Calculated properties

Calculations on an S atom (in CH3O3S; bonded to 3 O and C) of reacted MeSO3H (split into CH3O3S (on Hf) and H (on O)) on amorphous HfO2 with 6.7 OH per nm² (coverage 0.84 per nm²) with HSE06 ΔSCF on r²SCAN+rVV10 geometries (remark: its lab check passed, but had no case like this; one small patch, and a learned potential made the glass; other products may be lower) yield a core-level S 2p3/2 binding energy (from the vacuum level of the adsorbate-free surface, calibrated to one measured line) of 172.97 eV.